DFT results

Calculations on MgCu2SiSTe3 (space group Cm) with LDA yield an average volume per atom of 23.9 A^3/atom.
With r²SCAN, we obtain for Sr2CAs2ClBr (space group Cm) (-0.5% uniaxial strain along [010]) an average volume per atom of 29.7 A^3/atom.
Calculations on Cs2AgBr (space group P4/mmm) with SevenNet-l3i5 (machine-learned potential) yield an average volume per atom of 44.0 A^3/atom.
Calculations on Zn5Se3STe (space group Cm) (-1% biaxial strain in the (001) plane) with r²SCAN yield an average volume per atom of 22.9 A^3/atom.
Calculations on Mg3RhGa2 (space group Immm) (+1% uniaxial strain along [100]) with HSE06 (remark: doubtful: it relaxed to a cell whose proportions differ from the given one's by over 8%) yield an average volume per atom of 18.1 A^3/atom.
With SevenNet-l3i5 (machine-learned potential), we obtain for Sr2SbAs5 (space group Cm) an average volume per atom of 27.7 A^3/atom.
With PBEsol, we obtain for CuAl7 (space group P-1) an average volume per atom of 15.5 A^3/atom.
With r²SCAN, we obtain for CaHgO2 (space group P63/mmc) an average volume per atom of 17.5 A^3/atom.